Computed values

initially clean α-Al$_{2}$O$_{3}$(0001) surface with 2.9 O atoms per nm² each replaced by 2 Cl, lateral cell area of 1.37 nm²; RPBE//r2SCAN+rVV10 (remark: a rebuilt layer, which a real surface needn't reach); shift of the vacuum level from the unmodified surface, relative to the potential deep in the slab: 2.05 eV
Ge(110), with one H on each top Ge atom, after adsorbing 4.4 HF per nm², 1.36 nm² cell; r2SCAN+rVV10 (remark: a rebuilt layer, which a real surface needn't reach; this method missed its lab check on level shifts); shift of the vacuum level from the unmodified surface, relative to the potential deep in the slab: 0.53 eV
GaN(0001) with every outermost Ga singly capped (NH$_{2}$:NH$_{3}$ = 3:1), following NH$_{2}$ → Br ligand exchange at 2.9 nm⁻², lateral cell area of 1.05 nm²; r2SCAN+rVV10 (remark: a rebuilt layer, which a real surface needn't reach; the polar slab has an unscreened field); shift of the vacuum level from the unmodified surface, relative to the potential deep in the slab: 1.22 eV
diamond(111), with one H on each top C atom, after adsorbing 13.7 H per nm², lateral cell area of 0.88 nm²; rev-vdW-DF2//r2SCAN+rVV10 (remark: a rebuilt layer, which a real surface needn't reach; r2SCAN+rVV10 missed its lab check on level shifts); shift of the vacuum level from the unmodified surface, relative to the potential deep in the slab: -0.10 eV